{"formula": "gaseous CBrI3⁺", "case": "doublet, rearranged, cation of: bromotriiodomethane", "xc": "ωB97X-D3(BJ)", "Hirshfeld charge on the C atom [e]": -0.10, "Hirshfeld charge on the Br atom [e]": 0.12, "least positive Hirshfeld charge on one I atom [e]": 0.19, "most positive Hirshfeld charge on one I atom [e]": 0.40, "Hirshfeld spin population on the C atom": 0.03, "Hirshfeld spin population on the Br atom": 0.00}
{"formula": "gaseous CBr⁻", "case": "triplet, anion of: bromomethylidyne radical", "xc": "ωB97X-D3(BJ)", "Hirshfeld charge on the C atom [e]": -0.59, "Hirshfeld charge on the Br atom [e]": -0.41, "Hirshfeld spin population on the C atom": 1.79, "Hirshfeld spin population on the Br atom": 0.21}
{"formula": "gaseous CFBr⁻", "case": "doublet, anion of: bromofluoromethylene", "xc": "ωB97X-D3(BJ)", "Hirshfeld charge on the C atom [e]": -0.34, "Hirshfeld charge on the F atom [e]": -0.17, "Hirshfeld charge on the Br atom [e]": -0.49, "Hirshfeld spin population on the C atom": 0.83, "Hirshfeld spin population on the F atom": 0.12, "Hirshfeld spin population on the Br atom": 0.05}
{"formula": "gaseous CHCl3", "case": "name: trichloromethane", "xc": "ωB97X-D3(BJ)", "Hirshfeld charge on the C atom [e]": 0.01, "Hirshfeld charge on the H atom [e]": 0.07, "Hirshfeld charge on each Cl atom [e]": -0.03}
{"formula": "gaseous CCl2BrI⁻", "case": "doublet, anion of: bromodichloroiodomethane", "xc": "ωB97X-D3(BJ)", "Hirshfeld charge on the C atom [e]": -0.11, "Hirshfeld charge on each Cl atom [e]": -0.11, "Hirshfeld charge on the Br atom [e]": -0.12, "Hirshfeld charge on the I atom [e]": -0.56, "Hirshfeld spin population on the C atom": 0.41, "Hirshfeld spin population on each Cl atom": 0.06}
{"formula": "gaseous CF3", "case": "name: trifluoromethyl radical", "xc": "ωB97X-D3(BJ)", "Hirshfeld charge on the C atom [e]": 0.20, "Hirshfeld charge on each F atom [e]": -0.07, "Hirshfeld spin population on the C atom": 0.68, "Hirshfeld spin population on each F atom": 0.11}
{"formula": "gaseous CI", "case": "name: iodomethylidyne radical", "xc": "ωB97X-D3(BJ)", "Hirshfeld charge on the C atom [e]": -0.11, "Hirshfeld charge on the I atom [e]": 0.11, "Hirshfeld spin population on the C atom": 0.84, "Hirshfeld spin population on the I atom": 0.15}
{"formula": "gaseous CFBrI2⁻", "case": "doublet, anion of: bromofluorodiiodomethane", "xc": "ωB97X-D3(BJ)", "Hirshfeld charge on the C atom [e]": -0.07, "Hirshfeld charge on the F atom [e]": -0.10, "Hirshfeld charge on the Br atom [e]": -0.16, "least positive Hirshfeld charge on one I atom [e]": -0.48, "most positive Hirshfeld charge on one I atom [e]": -0.19, "Hirshfeld spin population on the C atom": 0.30}
{"formula": "gaseous CF⁻", "case": "triplet, anion of: carbon monofluoride", "xc": "ωB97X-D3(BJ)", "Hirshfeld charge on the C atom [e]": -0.74, "Hirshfeld charge on the F atom [e]": -0.26, "Hirshfeld spin population on the C atom": 1.79, "Hirshfeld spin population on the F atom": 0.21}
{"formula": "gaseous CFCl⁻", "case": "doublet, anion of: chlorofluoromethylene", "xc": "ωB97X-D3(BJ)", "Hirshfeld charge on the C atom [e]": -0.38, "Hirshfeld charge on the F atom [e]": -0.20, "Hirshfeld charge on the Cl atom [e]": -0.41, "Hirshfeld spin population on the C atom": 0.81, "Hirshfeld spin population on the F atom": 0.11, "Hirshfeld spin population on the Cl atom": 0.08}
{"formula": "gaseous CN⁻", "case": "singlet, anion of: cyano radical", "xc": "ωB97X-D3(BJ)", "Hirshfeld charge on the C atom [e]": -0.48, "Hirshfeld charge on the N atom [e]": -0.52}
{"formula": "gaseous CH2FCl", "case": "name: chlorofluoromethane", "xc": "ωB97X-D3(BJ)", "Hirshfeld charge on the C atom [e]": 0.04, "Hirshfeld charge on each H atom [e]": 0.06, "Hirshfeld charge on the F atom [e]": -0.11, "Hirshfeld charge on the Cl atom [e]": -0.06}